compound, space group, system, theory, remark, result
removal of the CH3C(O)CHC(CH2)O ligand from adsorbed Ni(CH3C(O)CHC(CH2)O) on Ni(111) to form Ni* + CH3C(O)CHC(CH2)O*, -, -, rev-vdW-DF2, this method puts whole depositions too far uphill, ΔE_rxn (species adsorbed separately) 0.57 eV
amorphous Ta2O5 with 4.7 OH per nm², -, "reaction C4H9S* → C4H8 + S* + H* at a full inhibitor layer of butanethiol (bound by BuSH + OH* → C4H9S* + H2O; 3.1 per nm²), 1.27 nm² cell", transition-state theory on HSE06-D3(BJ)//r2SCAN+rVV10, r2SCAN+rVV10 missed its lab check on layers' densities and losses; one patch of a glass that a learned potential made; the slab has a lower form, "Arrhenius parameter Ea for the forward rate constant at 250 °C 1.95 eV; log10(kf/s⁻¹) at 250 °C -5.6; log kb (base 10, backward reaction, s⁻¹) at 250 °C 6.6; Ea for desorption of the gaseous product (Arrhenius, 250 °C) 0.44 eV; log10 of the first-order rate constant for desorption of the gaseous product in s⁻¹ at 250 °C 12.0"
bare Co(0001), -, "band of the scissor of CH2 bonded to C and S (one mode per cell) at the reacting site after the step EtSH → SEt* + H* (EtSH dissociates at a bond to H), 0.8 nm² cell", r2SCAN+rVV10, such values missed their lab check in r2SCAN+rVV10; the product may have lower forms, harmonic frequency 1447 cm-1
Mo(110) (clean surface), -, "ordered monolayer of the phosphonic acid C12H27O3P (R-PO(OH)2 → RPO3H* + ½ H2, R = dodecyl), 4.09 molecules/nm², 2 per cell", rev-vdW-DF2, this kind of calculation missed its lab check; such changes were mostly too negative, Φ_coated − Φ_uncoated -2.53 eV
"fluorinated bixbyite In2O3(111), with 3.4 bridging F per nm², after adsorbing 3.4 HF per nm²", -, "removal of one surface atom as H2O(g), 1.78 nm² cell", RPBE//r2SCAN+rVV10, "not checked against measurements; a rebuilt layer, which a real surface needn't reach; an upper bound", "energy required for removal at the least strongly held site found, any ligands being taken from the surface 0.70 eV"
"chlorine-modified α-quartz SiO2(0001), obtained from the bare siloxane-terminated surface by replacing 2.8 O/nm² with 2 Cl apiece", -, "reaction O(surface) + Cl2(g) → 2 Cl(surface) + 1/2 O2(g), 1.44 nm² slab cell", HSE06//r2SCAN+rVV10, "not checked against measurements; a rebuilt layer, which a real surface needn't reach", mean energy change of the reaction on going from zero to this coverage 1.04 eV
surface reaction H2(ad) → 2 H(ad) on Rh(111) with coadsorbed cyclopentadienyl at 1.3 nm⁻², -, slab cell with a surface area of 1.57 nm², r2SCAN+rVV10//rev-vdW-DF2, the same calculation in rev-vdW-DF2 missed its lab check on clean surfaces' barriers; the slab's lower magnetic state isn't used, "reverse barrier height, Eb,rev, from products at infinite separation on the surface 0.68 eV; transition-state energy relative to the gas-phase reactant -0.59 eV"
CH3CH(CH3)NCCH3 on the Ni/Si-terminated (111) surface of NiSi, -, -, optB88-vdW//rev-vdW-DF2, the same calculation in rev-vdW-DF2 missed its lab check, "formation energy relative to CH4(g), NH3(g) and H2(g) 2.74 eV"
Ru(0001) with a quarter monolayer of atomic oxygen adsorbed at hcp hollows in a (2×2) arrangement, -, "Cl atom (bonded to 3 Ru of the surface; one of 2 alike) of reacted Si2Cl6 (split into Cl4Si2 (on O and Ru) and 2 × Cl (on Ru)), surface coverage 0.99 nm⁻²", r2SCAN on r2SCAN+rVV10 geometries, other products may be lower, ground-state QTAIM charge of Cl -0.42 e; atoms-in-molecules (AIM) charge on Cl with the core vacancy present and its charge counted 0.01 e; extra electrons in the adsorbate's Bader volumes with the core hole relative to the ground state (overestimate of charge transfer) 0.65; range of initial-state Cl 2p3/2 core-level shifts among like atoms (max − min) 0.08 eV
Si36O75H6 model of amorphous SiO2 with a 1:6 OH-to-Si ratio, -, "one HF molecule, deepest energy well in a single cell, centered 1.65 Å from the closest atom of the undisturbed matrix, with a closest contact of 1.55 Å between H and O", PBE0-D3(BJ) on r2SCAN+rVV10 geometries, not checked against measurements; the glass is a bond-switching model, "solution energy E_sol (gas-phase reference, negative = bound) -0.61 eV"
vaporization of 1/2 W2Cl10(s) as WCl5(g), -, "molecular lattice, sp. gr. P-1, primitive-cell Z = 1, hypothetical packing borrowed from the Mo congener", rev-vdW-DF2, this method missed its lab check on differences between like compounds; the crystal's electronic state is unsure, ΔZPE of sublimation -3.0 kJ/mol
W(NtBu)2(NMe2)2 adsorbed on amorphous Si3N4 with 4.3 NH2 and 4.3 NH per nm², -, "molecular adsorption, coverage 0.43 nm⁻²", ωB97M-V//r2SCAN+rVV10, "not checked against measurements; partly dissociated, with a bond stretched by over 18%; one small patch, and a learned potential made the glass; the surface is metastable, as it has a lower form; a bond of the surface opens", adsorption energy (negative if bound) -1.62 eV
"monoclinic (P21/c) HfO2 with Gd on 6.25% of the cation sites, Sc on 6.25% of the cation sites and compensating vacancies on 3.12% of the O sites", -, "stress-free, one quasi-random Hf28Gd2Sc2O62 cell", r2SCAN+rVV10, -, effective coordination of O atoms 3.4; mean O bond length 2.128 Å
CoYGe2, Cmcm, "geometry optimized at the r²SCAN level, axis convention c < a < b", r2SCAN + Boltzmann transport with a constant mean free path, this method missed its lab check; so anisotropic that a polycrystal's value can lie far from the mean, Hall carrier density at 295 K from the absolute value of the average Hall coefficient 3.65 ×10²² cm⁻³; Hall-effect mobility at 295 K per nm of carrier mean free path 1.26 cm² V⁻¹ s⁻¹
zinc-blende indium phosphide, -, "V_In defect, q = -3", r2SCAN, -, mean Bader charge on 4 P atoms at 2.2 Å from the defect centre -0.66 e; mean Bader charge on 12 In atoms at 4.0 Å from the defect centre 0.79 e
monoclinic HfO2, P21/c, "In on Hf's site next to a vacancy of O, on the O site with 3 Hf neighbours at a mean 2.08 Å, net spin 1 μB at charge 0 and 0 μB at charge -1", r2SCAN, one charge is never the lowest (negative U); one vibration describes it poorly; such values missed their lab check, "Huang–Rhys factor in charge state 0, starting from the geometry of charge state -1 67; 1D effective phonon energy ħΩ, charge 0, 0/-1 CCD 17 meV; Huang–Rhys factor in charge state -1, starting from the geometry of charge state 0 69; 1D effective phonon energy ħΩ, charge -1, 0/-1 CCD 17 meV; full width at half maximum of the emission band at 0 K for electron capture at charge 0 0.43 eV"